According to r²SCAN + T-matrix and Boltzmann transport, a ruthenium-on-silicon substitution (Ru_{Si}) in zinc-blende SiC (uncharged) (remark: this method missed its lab check; may not be converged in the phonon mesh) has a κ_L at 300 K with 1 × 10¹⁷ defects/cm³ of 501 W/m-K, a lattice thermal conductivity (LTC) with 1 × 10^18 defects/cm^3 at T = 300 K of 474 W/m-K, a phononic thermal conductivity at 300 K with 1 × 10¹⁹ defects per cubic centimetre of 389 W/m-K and a lattice heat conductivity for 1 × 10²⁰ defects per cubic centimetre at 300 K of 223 W/m-K.
At the r²SCAN + T-matrix and Boltzmann transport level, a selenium-on-oxygen substitution (Se_{O}) in ZnInGaO4 (space group R3m) (orientational average, 1×10²⁰ cm⁻³ neutral defects on Ga1Zn3-coordinated oxygen sites of the ordered structure) (remark: this method missed its lab check; the real, disordered material conducts heat much less well) shows a κ_ph at 300 K for a 20 nm phonon-boundary scattering length of 4.90 W/m-K, a κ_ph at 300 K for a 100 nm phonon-boundary scattering length of 7.97 W/m-K and a κ_ph at 300 K for a 1000 nm phonon-boundary scattering length of 13.1 W/m-K.
At the r²SCAN + T-matrix and Boltzmann transport level, Pb on Mg's site in MgO (space group Fm-3m) (neutral) (remark: this method missed its lab check) shows a κ_L at 300 K with 1 × 10¹⁷ defects/cm³ of 53.7 W/m-K, a lattice thermal conductivity (LTC) with 1 × 10^18 defects/cm^3 at T = 300 K of 53.0 W/m-K, a phononic thermal conductivity at 300 K with 1 × 10¹⁹ defects per cubic centimetre of 49.1 W/m-K, a lattice heat conductivity for 1 × 10²⁰ defects per cubic centimetre at 300 K of 33.9 W/m-K and a lattice part of the thermal conductivity at 300 K with 1 × 10²¹ defects per cm³ of 11.9 W/m-K.
According to HSE06 (partly with r²SCAN force constants) + T-matrix and Boltzmann transport, a substitutional chlorine dopant (Cl_{C}) in cubic diamond (C) (charge state +1, free-carrier scattering neglected) (remark: the same calculation in r2SCAN missed its lab check on dopants that give free carriers; rough, as it's largely extrapolated to long waves; from a small supercell, whose images affect the defect strongly) has a lattice part of the thermal conductivity at 300 K with 1 × 10²¹ defects per cm³ of 171 W/m-K.
According to r²SCAN + T-matrix and Boltzmann transport, a vacancy on O's site in bixbyite In2O3 (space group Ia-3) (neutral, 1e20 defects/cm³) (remark: this method missed its lab check; a lower structure may have been missed; this charge state may not be the stable one) has a κ_ph at 300 K for a 20 nm phonon-boundary scattering length of 3.25 W/m-K, a κ_ph at 300 K for a 100 nm phonon-boundary scattering length of 4.80 W/m-K and a κ_ph at 300 K for a 1000 nm phonon-boundary scattering length of 7.55 W/m-K.
At the PBEsol (partly with r²SCAN force constants) + T-matrix and Boltzmann transport level, a lithium-on-aluminum substitution (Li_{Al}) in AlN (q = -2, defect density 1×10²⁰ cm⁻³, without phonon-carrier scattering) (remark: the same calculation in r2SCAN missed its lab check on dopants that give free carriers; the defect's scattering is probably a little low) shows a lattice thermal conductivity perpendicular to the c axis at 300 K of 207 W/m-K and a phonon thermal conductivity parallel to the c-axis at T = 300 K of 187 W/m-K.
According to PBEsol (partly with r²SCAN force constants) + T-matrix and Boltzmann transport, a calcium-on-gallium substitution (Ca_{Ga}) in β-Ga2O3 (octahedrally coordinated Ga site, charge state -1, 1×10²⁰ defects per cm³, excluding scattering by free carriers, lattice constants a > c > b) (remark: the same calculation in r2SCAN missed its lab check on dopants that give free carriers; the defect's scattering is probably a little low) has a lattice thermal conductivity κ_lat in the [100] direction at 300 K of 11.5 W/m-K, a κ_L along b at 300 K of 18.9 W/m-K and a lattice contribution to the thermal conductivity normal to both the a and b axes at 300 K of 15.0 W/m-K.
According to HSE06 (partly with r²SCAN force constants) + T-matrix and Boltzmann transport, a beryllium-on-aluminum substitution (Be_{Al}) in α-Al2O3 (charge state -1, off-center Be, free-carrier scattering neglected, defect concentration 1×10²⁰ cm⁻³, directionally averaged) (remark: the same calculation in r2SCAN missed its lab check on dopants that give free carriers; the defect's scattering is probably a little low) has a κ_ph at 300 K for a 20 nm phonon-boundary scattering length of 11.5 W/m-K, a κ_ph at 300 K for a 100 nm phonon-boundary scattering length of 18.7 W/m-K and a κ_ph at 300 K for a 1000 nm phonon-boundary scattering length of 27.5 W/m-K.
At the PBEsol (partly with r²SCAN force constants) + T-matrix and Boltzmann transport level, the tungsten interstitial (W_{i}) in GaAs (neutral charge state, defect density 1×10²⁰ cm⁻³) (remark: the same calculation in r2SCAN missed its lab check; from a small supercell, whose images affect the defect strongly; the force constants are rough) shows a κ_ph at 300 K for a 20 nm phonon-boundary scattering length of 3.97 W/m-K, a κ_ph at 300 K for a 100 nm phonon-boundary scattering length of 6.49 W/m-K and a κ_ph at 300 K for a 1000 nm phonon-boundary scattering length of 9.94 W/m-K.
According to r²SCAN + T-matrix and Boltzmann transport, a titanium-on-silicon substitution (Ti_{Si}) in beta-Si3N4 (space group P63/m) (uncharged defects at 1E20/cm3, mean over crystal directions) (remark: this method missed its lab check; this method makes the pure crystal's conductivity far too high) has a κ_ph at 300 K for a 20 nm phonon-boundary scattering length of 18.9 W/m-K, a κ_ph at 300 K for a 100 nm phonon-boundary scattering length of 37.7 W/m-K and a κ_ph at 300 K for a 1000 nm phonon-boundary scattering length of 68.4 W/m-K.
According to r²SCAN + T-matrix and Boltzmann transport, a hafnium-on-gallium substitution (Hf_{Ga}) in GaN (charge state +1, free-carrier scattering neglected, defect concentration 1 × 10²⁰ cm⁻³, directionally averaged) (remark: this method missed its lab check on dopants that give free carriers; the defect's scattering is probably a little low) has a LTC at 300 K with the defect modelled solely by changes in interatomic force constants of 175 W/m-K.
According to r²SCAN + T-matrix and Boltzmann transport, Ga on Al's site in zinc-blende AlP (space group F-43m) (neutral, 1e20 defects/cm³) (remark: this method missed its lab check) has a κ_lat at 300 K with the defects modeled as pure mass disorder of 64.2 W/m-K and a LTC at 300 K with the defect modelled solely by changes in interatomic force constants of 105 W/m-K.
At the HSE06 (partly with r²SCAN force constants) + T-matrix and Boltzmann transport level, the fluorine interstitial (F_{i}) in Ge (q = -1, defect density 1×10²⁰ cm⁻³, without phonon-carrier scattering) (remark: the same calculation in r2SCAN missed its lab check on dopants that give free carriers) shows a κ_ph at 300 K for a 20 nm phonon-boundary scattering length of 7.73 W/m-K, a κ_ph at 300 K for a 100 nm phonon-boundary scattering length of 16.2 W/m-K and a κ_ph at 300 K for a 1000 nm phonon-boundary scattering length of 30.0 W/m-K.
According to HSE06 (partly with r²SCAN force constants) + T-matrix and Boltzmann transport, a substitutional iridium dopant (Ir_{Si}) in Si (charge state +1, free-carrier scattering neglected) (remark: the same calculation in r2SCAN missed its lab check on dopants that give free carriers; from a small supercell, whose images affect the defect strongly) has a κ_L at 300 K with 1 × 10¹⁷ defects/cm³ of 172 W/m-K, a lattice thermal conductivity (LTC) with 1 × 10^18 defects/cm^3 at T = 300 K of 161 W/m-K, a phononic thermal conductivity at 300 K with 1 × 10¹⁹ defects per cubic centimetre of 125 W/m-K and a lattice heat conductivity for 1 × 10²⁰ defects per cubic centimetre at 300 K of 60.4 W/m-K.
According to HSE06 (partly with r²SCAN force constants) + T-matrix and Boltzmann transport, a lanthanum-on-aluminum substitution (La_{Al}) in AlAs (neutral charge state, defect density 1×10²⁰ cm⁻³) (remark: the same calculation in r2SCAN missed its lab check; from a small supercell, whose images affect the defect strongly) has a κ_ph at 300 K for a 20 nm phonon-boundary scattering length of 6.82 W/m-K, a κ_ph at 300 K for a 100 nm phonon-boundary scattering length of 13.3 W/m-K and a κ_ph at 300 K for a 1000 nm phonon-boundary scattering length of 19.5 W/m-K.
At the r²SCAN + T-matrix and Boltzmann transport level, Ge on Sn's site in rutile SnO2 (space group P42/mnm) (neutral, 1e20 defects/cm³, averaged over directions) (remark: this method missed its lab check) shows a κ_ph at 300 K for a 20 nm phonon-boundary scattering length of 11.2 W/m-K, a κ_ph at 300 K for a 100 nm phonon-boundary scattering length of 21.4 W/m-K and a κ_ph at 300 K for a 1000 nm phonon-boundary scattering length of 33.9 W/m-K.
At the r²SCAN + T-matrix and Boltzmann transport level, a magnesium-on-boron substitution (Mg_{B}) in BN (space group F-43m) (charge state -1, free-carrier scattering neglected) (remark: this method missed its lab check on dopants that give free carriers; the defect's scattering is probably a little low) shows a κ_L at 300 K with 1 × 10¹⁷ defects/cm³ of 812 W/m-K, a lattice thermal conductivity (LTC) with 1 × 10^18 defects/cm^3 at T = 300 K of 790 W/m-K, a phononic thermal conductivity at 300 K with 1 × 10¹⁹ defects per cubic centimetre of 665 W/m-K, a lattice heat conductivity for 1 × 10²⁰ defects per cubic centimetre at 300 K of 385 W/m-K and a lattice part of the thermal conductivity at 300 K with 1 × 10²¹ defects per cm³ of 155 W/m-K.
According to HSE06 (partly with r²SCAN force constants) + T-matrix and Boltzmann transport, La on B's site in zinc-blende BP (space group F-43m) (neutral, La relaxed off the site, 1e20 defects/cm³) (remark: the same calculation in r2SCAN missed its lab check; from a small supercell, whose images affect the defect strongly; rough, as an atom is too loosely held to be harmonic; the force constants are rough) has a κ_ph at 300 K for a 20 nm phonon-boundary scattering length of 24.7 W/m-K, a κ_ph at 300 K for a 100 nm phonon-boundary scattering length of 49.3 W/m-K and a κ_ph at 300 K for a 1000 nm phonon-boundary scattering length of 71.5 W/m-K.
According to r²SCAN + T-matrix and Boltzmann transport, F on As's site in cubic BAs (space group F-43m) (charge -1, 1 unpaired electron, F relaxed off the site, no free-carrier scattering, 1e20 defects/cm³) (remark: this method missed its lab check on dopants that give free carriers; leaves out scattering by the defect's spin or reorientation) has a κ_lat at 300 K with the defects modeled as pure mass disorder of 239 W/m-K and a LTC at 300 K with the defect modelled solely by changes in interatomic force constants of 99.6 W/m-K.